Computed values

formula, symmetry, functional, formation energy referenced to the I-4m2 phases of In3As2Sb and Al3As2Sb [meV per atom]
tetragonal InAl2As2Sb, "I-4m2, tetragonal", DFT (PBEsol), 19.20